{"formula": "pristine Ru(0001) compared to a-SiO2 with a surface OH density of 4.1 per nm²", "case": "initial uptake of TaCl5 after the inhibitor aniline (100 Pa; a full layer wherever it stays), precursor at 10 Pa", "xc": "transition-state theory on rev-vdW-DF2//r2SCAN+rVV10 (no better than guessing on published processes)", "remark": "this method missed its lab check on sticking probabilities; first steps on ideal surfaces, not a film's selectivity; one patch of a glass that a learned potential made; the slab has a lower form; this approach missed its lab check on selectivity; uptake on Ru(0001) may be too high", "log10 of the uptake rate on Ru(0001) over that on SiO2 (250 °C)": 0.4, "log10 of the uptake rate on Ru(0001) over that on SiO2 (400 °C)": 0.4}